Relaxed structures from a DFT study of gaseous MgCp(vinyl); name: (cyclopentadienyl)(vinyl)magnesium

They can include metastable forms and fragments. An ion may have rearranged or come apart. Learned potentials proposed many of the starting structures.

The neutral form of MgCp(vinyl) (7 C, 8 H and 1 Mg atoms, singlet), relaxed in ωB97X-D3(BJ):
16
pbc="F F F"
Mg 0.399 0.075 -0.226
C -1.713 -0.598 0.436
C -1.772 -0.277 -0.949
C -1.485 1.109 -1.091
C -1.248 1.645 0.205
C -1.389 0.59 1.149
H -1.91 -1.577 0.876
H -2.019 -0.968 -1.757
H -1.475 1.668 -2.028
H -1.023 2.687 0.438
H -1.29 0.681 2.232
C 2.974 -1.289 0.477
C 2.404 -0.404 -0.362
H 2.409 -1.799 1.272
H 4.038 -1.565 0.431
H 3.099 0.022 -1.104

The cation of MgCp(vinyl) (7 C, 8 H and 1 Mg atoms, charge +1, doublet), relaxed in ωB97X-D3(BJ):
16
pbc="F F F"
Mg 0.421 0.034 -0.285
C -1.579 -0.438 0.62
C -1.712 -0.416 -0.801
C -1.397 0.902 -1.253
C -1.069 1.693 -0.11
C -1.181 0.865 1.047
H -1.803 -1.285 1.27
H -2.055 -1.242 -1.426
H -1.458 1.258 -2.283
H -0.834 2.759 -0.115
H -1.052 1.189 2.081
C 2.684 -1.182 0.713
C 2.614 -0.507 -0.425
H 2.946 -2.256 0.716
H 2.476 -0.732 1.697
H 2.998 -0.642 -1.446

The anion of MgCp(vinyl) (7 C, 8 H and 1 Mg atoms, charge -1, doublet), relaxed in ωB97X-D3(BJ):
16
pbc="F F F"
Mg -0.305 -1.263 0.061
C -1.374 -0.069 1.918
C -1.825 0.541 0.718
C -0.71 1.164 0.096
C 0.429 0.93 0.903
C 0.023 0.161 2.026
H -1.983 -0.651 2.61
H -2.851 0.534 0.343
H -0.721 1.696 -0.857
H 1.448 1.25 0.679
H 0.668 -0.188 2.835
C 1.551 -0.401 -2.303
C 0.914 -1.424 -1.698
H 2.173 -0.513 -3.209
H 1.49 0.63 -1.92
H 1.073 -2.398 -2.201
